Simulation summary

Compound	Symmetry	Case	Functional	Calculated electronic band gap [eV]
Heusler FeCo2Ge	Fm-3m	-	HSE06	0.00
SnSi7	Cm	-	r²SCAN0	1.58
Co2NiAl3	C2/m	-1.5% biaxial strain in the (001) plane	LDA	0.00
PtPdSi4	P4/mmm	at 5 GPa	HSE06	0.00